First-principles data

Mg₇Cd₈Zn₁₆SnTe₃₂ (space group P1, triclinic) was studied in HSEsol, where its volume equals 30.9 Å^3/atom.
FeHf₂N₄ (space group Cmcm, orthorhombic) was studied in r2SCAN, where its maximum on-site magnetic moment equals 2.73 Bohr magnetons, its μ_0M_s equals 0.00 T and its energy by which FM order is favored over the best competing order equals -161 meV per magnetic atom.
A neutral In vacancy in Nb2InN (space group P63/mmc) was studied in r2SCAN, where its net moment change per monovacancy (ΔM_vac) equals 0.00 Bohr magnetons.
Measurements on MnSi (P213) find a density of 5.88 g/cm³. MnSi (space group Pnma, orthorhombic) was studied in r2SCAN, where its mass per unit volume equals 5.25 g/cm^3, its energy relative to competing phases equals 109 meV atom⁻¹, its atomization energy per atom equals 4.17 eV per atom and its density of states at the Fermi level equals 0.35 per eV per atom.